r2SCAN+U predicts that CrSnO₄ (#12) (at 300 K) has a median mean free path of heat carriers of 53 nm, a median group velocity of heat-carrying phonons of 4.1 km/s and a median relaxation time of heat-carrying phonons of 11 ps.
r2SCAN+rVV10 predicts that BiIn₂Te₄ (#126) (at 300 K) has a median mean free path of heat carriers of 50 nm, a median group velocity of heat-carrying phonons of 1.3 km/s and a median relaxation time of heat-carrying phonons of 43 ps.
DFT (r2SCAN) gives LiRhS₂ (#164) (at 600 K) a median mean free path of heat carriers of 12 nm, a median group velocity of heat-carrying phonons of 3.7 km/s and a median relaxation time of heat-carrying phonons of 2.7 ps.
DFT (r2SCAN) gives MgZn7Se8 (F-43m) (at 600 K) a median mean free path of heat carriers of 61 nm, a median group velocity of heat-carrying phonons of 2.0 km/s and a median relaxation time of heat-carrying phonons of 24 ps.
r2SCAN+U predicts that Ca₂TaMoO₆ (#14) (at 600 K) has a median mean free path of heat carriers of 19 nm, a median group velocity of heat-carrying phonons of 3.3 km/s and a median relaxation time of heat-carrying phonons of 4.7 ps.
DFT (r2SCAN) gives Ca2SeS (R-3m) (at 600 K) a median mean free path of heat carriers of 13 nm, a median group velocity of heat-carrying phonons of 2.6 km/s and a median relaxation time of heat-carrying phonons of 4.9 ps.
r2SCAN+U+rVV10 predicts that molysite (ferric chloride) (#148) (at 600 K) has a median mean free path of heat carriers of 9.0 nm, a median group velocity of heat-carrying phonons of 2.3 km/s and a median relaxation time of heat-carrying phonons of 3.4 ps.
DFT (r2SCAN) predicts that chalcopyrite CuBSe2 (I-42d) (at 300 K) has a median mean free path of heat carriers of 100 nm, a median group velocity of heat-carrying phonons of 2.7 km/s and a median relaxation time of heat-carrying phonons of 34 ps.
r2SCAN+rVV10 predicts that Ba₂TeF₂ (#139) (at 300 K) has a median mean free path of heat carriers of 20 nm, a median group velocity of heat-carrying phonons of 1.8 km/s and a median relaxation time of heat-carrying phonons of 11 ps.
r2SCAN+rVV10 gives BiTeSe (#12) (at 600 K) a median mean free path of heat carriers of 13 nm, a median group velocity of heat-carrying phonons of 1.4 km/s and a median relaxation time of heat-carrying phonons of 8.4 ps.
r2SCAN+U predicts that beta-MnO2 (P42/mnm) (at 300 K) has a median mean free path of heat carriers of 74 nm, a median group velocity of heat-carrying phonons of 4.9 km/s and a median relaxation time of heat-carrying phonons of 14 ps.
DFT (r2SCAN) predicts that CdPt₃O₆ (#65) (at 300 K) has a median mean free path of heat carriers of 180 nm, a median group velocity of heat-carrying phonons of 2.7 km/s and a median relaxation time of heat-carrying phonons of 57 ps.
r2SCAN+rVV10 predicts that In₂Te₂Se (#9) (at 300 K) has a median mean free path of heat carriers of 45 nm, a median group velocity of heat-carrying phonons of 1.4 km/s and a median relaxation time of heat-carrying phonons of 29 ps.
r2SCAN+U predicts that Cu₂NiGeO₄ (#10) (at 600 K) has a median mean free path of heat carriers of 43 nm, a median group velocity of heat-carrying phonons of 3.7 km/s and a median relaxation time of heat-carrying phonons of 13 ps.
r2SCAN+rVV10 gives Rb₂Nb₃Cl₉ (#12) (at 600 K) a median mean free path of heat carriers of 4.5 nm, a median group velocity of heat-carrying phonons of 1.4 km/s and a median relaxation time of heat-carrying phonons of 2.9 ps.
DFT (r2SCAN) gives CaSnB₂S₆ (#148) (at 300 K) a median mean free path of heat carriers of 29 nm, a median group velocity of heat-carrying phonons of 2.6 km/s and a median relaxation time of heat-carrying phonons of 9.6 ps.